First-principles data

## zinc blende MgSe
HSE06 results
calculated bandgap energy: 3.6 eV
measured: band gap = 4.05 eV (zinc blende, 300 K)

## CdCu$_{2}$S$_{2}$SiTe$_{2}$ [Fmm2]
HSE06 results
calculated bandgap energy: 1.2 eV

## Ge$_{15}$O$_{48}$RhSn$_{8}$ [P1]
HSE06 results
calculated bandgap energy: 2.7 eV

## Cd$_{3}$S$_{4}$Zn [P$\bar{4}$3m]
DD-RSH-CAM with spin-orbit coupling results
calculated bandgap energy: 2.9 eV

## high carnegieite (AlNaO$_{4}$Si)
DD-RSH-CAM results
calculated bandgap energy: 9.6 eV

## AsLaTe [Pnma]
r2SCANh results
calculated bandgap energy: 0.5 eV

## Ag$_{2}$MgS$_{4}$Si [I$\bar{4}$2m]
DD-r2SCANH with spin-orbit coupling results
calculated bandgap energy: 3.2 eV

## Ba2YBiO6 [R-3]
HSE06 results
calculated bandgap energy: 3.8 eV

## AgGa$_{2}$NaO$_{4}$ [I$\bar{4}$]
r2SCAN results
calculated bandgap energy: 1.3 eV

## CuS$_{3}$Tb$_{4}$ [Cmmm]
r2SCAN results
remark: 4f levels left out
calculated bandgap energy: 0.0 eV

## Na3AgSe2 [Ibam]
r2SCAN results
calculated bandgap energy: 1.6 eV

## Be$_{15}$HgTe$_{32}$Zn$_{16}$ [I$\bar{4}$m2]
HSEsol results
calculated bandgap energy: 2.5 eV

## GaO$_{3}$Sc [C2/m]
DD-r2SCANH with spin-orbit coupling results
calculated bandgap energy: 6.6 eV

## Mn$_{2}$Se$_{4}$Zn [Fd$\bar{3}$m]
r2SCANh results
calculated bandgap energy: 0.0 eV

## As$_{3}$PSi$_{2}$Zn$_{2}$ [C2]
HSE06 results
calculated bandgap energy: 1.8 eV

## O$_{2}$Sc [C2/m]
HSE06 results
calculated bandgap energy: 5.3 eV